Calculated properties

crystal  case  functional  remark  result
alpha-aluminum oxide  Cu interstitial (Cu_i), defect charge +1, conc. 1E20 cm-3, w/o free-carrier scattering, directional avg.  HSE06 (partly with r2SCAN force constants) + T-matrix and Boltzmann transport  the same calculation in r2SCAN missed its lab check on dopants that give free carriers; the defect's scattering is probably a little low  lattice thermal conductivity at 300 K (free paths limited by boundaries to 20 nm) 10.7 W/(m K); lattice thermal conductivity at 300 K (free paths limited by boundaries to 100 nm) 16.7 W/(m K); lattice thermal conductivity at 300 K (free paths limited by boundaries to 1000 nm) 23.8 W/(m K)
the 180° domain wall on (31-40) in wurtzite ZnO  an IDB* with a kink every 3½ cells, whose step moves those kinks, at -2% biaxial strain across the polar axis  r2SCAN+rVV10  not checked against measurements  wall energy 234.3 mJ/m²; barrier for the whole wall to move one step 86.2 mJ/m²; field that removes the barrier for the whole wall to move at 0 K 21 MV/cm; change in polarization across the wall 188.6 μC/cm²
amorphous SiO2 surface with an OH density of 4.1 nm⁻²  reaction [C2H3O2]* + Ru(tmm)(CO)3 → [C2H3O2]Ru(tmm)(CO)2* + CO (Ru(tmm)(CO)3 = tricarbonyl(trimethylenemethane)ruthenium) at a full inhibitor layer of acetic acid (bound by AcOH + OH* → C2H3O2* + H2O; 3.4 per nm²), supercell area 1.45 nm², p_gas = 10 Pa  transition-state theory on r2SCAN+rVV10  not checked against measurements; an unconfirmed saddle; one patch of a glass that a learned potential made; the slab has a lower form; with estimated vibrations  Arrhenius activation energy of the reaction from the adsorbed state (250 °C) 1.80 eV; log10 of the prefactor of the reaction from the adsorbed state in s⁻¹ (250 °C) 11.9; log10 of the rate constant of the reaction from the adsorbed state in s⁻¹ (250 °C) -5.4; log10 of the reverse rate constant in s⁻¹ (250 °C) 7.9; log10 of the reaction probability per collision (250 °C) -18.2
extra Ca atom in amorphous hydrogenated SiC (SiC:H) containing 42% H  q = +2, E_F = E_g/2 above the VBM, average of the lowest-energy sites of all cells  DD-PBE0 on r2SCAN geometries  not checked against measurements; the glass is a bond-switching model  solution energy (against a free Ca atom) -0.76 eV
loss of one O atom from adsorbed RuO3 to the Ru(0001) surface, leaving RuO2* and O*, at a carbon precoverage of 3.9 atoms per nm²  in-plane cell area 1.02 nm²  harmonic transition-state theory on r2SCAN+rVV10//rev-vdW-DF2  the same calculation in rev-vdW-DF2 missed its lab check on clean surfaces' barriers; the layer rearranges into a higher form than its reference, and a lower one may exist; the search may have missed a lower arrangement of the layer  log10 of the backward rate constant in s⁻¹ (300 °C, per site at unit coverages) 5.8
Ti(NH2)I3* → Ti(HI)(NH)I2* on N/Ti-terminated TiN(100)  -  r2SCAN+rVV10//rev-vdW-DF2  this method puts whole depositions too far uphill  reaction energy (each species adsorbed separately) 2.45 eV
amorphous form of InGaZnO4  O atom (bonded to 1 In, 1 Ga and 2 Zn at 1.86 to 2.20 Å), quenched structure 6, no defects  HSE06 on r2SCAN geometries  such values missed their lab check; a learned potential made the glass  quadrupole coupling C_Q of ¹⁷O -2.91 MHz
Si0.5Ge0.5(100)-(2×1), with one H on each dimer atom, then modified (added HF: 0.8 per nm²)  recoil ejection of SiHF from the surface, kick along the outward normal to the group SiHF as a whole, which has 2 Si-Si bonds to the surface and whose Si lies 1.47 Å below the highest atom, 1.22 nm² cell at 0 K  PBEsol on r2SCAN geometries  not checked against measurements  frozen-atom removal energy (to take neutral SiHF far away with every atom frozen) 4.44 eV
Si(110) surface with all other sites capped by H  band of the Si-H stretch of SiH bonded to Ge and two Si (one mode per cell) at the reacting site before the step Cl* + H* → HCl(g) (at two bonded surface atoms (Si-Cl and Ge-H)), in-plane cell area of 1.3 nm²  PBEsol  not checked against measurements  infrared intensity (per cell, field normal to the surface) 5.3 km/mol
first transition state for Si–O bond cleavage in Si(OH)3-OSiH3 (SiO2 cluster model) by HF in water  1 further explicit water, etchant at 1 mol/L, associative path; at this point: Si-F forms and 2 H transfers  ωB97M-V/SMD//B3LYP-D4  -  Si-O Wiberg bond order (bond to the leaving group) 0.62; intrinsic atomic orbital charge on the central Si 1.91 e; intrinsic atomic orbital charge on the leaving O -1.04 e; Si-F Wiberg bond order (forming bond) 0.29
aqueous Ge–O hydrolysis (cluster: Ge(OH)3-OGe(OH)3, model for: GeO2, reagent: H2O, assisting species: NH3)  explicit solvation by 3 further H2O, 1 mol dm⁻³ etchant, by an associative mechanism  ωB97M-V/SMD//B3LYP-D4  this method missed its lab check  gas-phase electronic part of the Gibbs energy barrier at 25 °C -56.4 kJ/mol; continuum solvation part of the Gibbs energy barrier at 25 °C 0.8 kJ/mol; zero-point part of the Gibbs energy barrier at 25 °C 20.4 kJ/mol; thermal enthalpy part of the Gibbs energy barrier at 25 °C -8.3 kJ/mol; entropic (-TΔS) part of the Gibbs energy barrier at 25 °C 75.9 kJ/mol
rock salt-type AlN:Ca,Si (12.5% Ca, 12.5% Si, relative to all cations)  zero external stress, random alloy modelled by one Al36Ca6Si6N48 SQS  r2SCAN+rVV10  not checked against measurements  lattice constant a 4.141 Å
reaction Ni(tmeda)Cl2(g) + H2(g) → Ni(s) + tmeda(g) + 2 HCl(g)  tmeda: tetramethylethylenediamine  r2SCAN+rVV10//rev-vdW-DF2  this method missed its lab check, putting depositions too far uphill  electronic reaction energy 1.41 eV; reaction free energy with each gas at 1 bar (200 °C) 0.42 eV; reaction free energy with each gas at 1 bar (300 °C) 0.23 eV; reaction free energy with each gas at 1 bar (400 °C) 0.05 eV
gaseous FeMe  name: methyliron  B2GP-PLYP-D3(BJ)//ωB97X-D3(BJ)  not checked against measurements; spin-contaminated  vertical ionization energy 6.84 eV; adiabatic ionization energy 6.84 eV; vertical electron affinity 0.76 eV; adiabatic electron affinity 0.85 eV; anion vertical detachment energy 0.89 eV
β-phase Si3N4(0001) at coverages of 6.0 NH2 nm⁻² and 6.0 NH nm⁻²  reaction N-H* + SiMe3(NHSiMe3) → N-SiMe2(NHSiMe3)* + CH4 (first ligand exchange), in-plane supercell area of 1.50 nm²  HSE06-D3(BJ)//r2SCAN+rVV10  not checked against measurements  adsorption energy before reaction (negative if bound) -0.71 eV; reaction energy (from the separated reactants to the separated products) -1.41 eV; reaction energy (from the separated reactants to the adsorbed products, before desorption) -1.62 eV; desorption energy of the gaseous product 0.21 eV
slab model of the tetragonal ZrO2 (112) surface (P42/nmc, free-standing, 8 cation layers)  top and bottom surfaces each with 2 H2O added per 37 Å², Miller indices of the 3.6 × 3.6 × 5.2 Å cell  r2SCAN+rVV10  the same calculation in HSE06 missed its lab check; it may have no barrier to the lower form; sensitive to the arrangement of H; only metastable; the k-mesh can miss a band edge  ionisation energy (from the bulk band edge, mean of both faces) 6.98 eV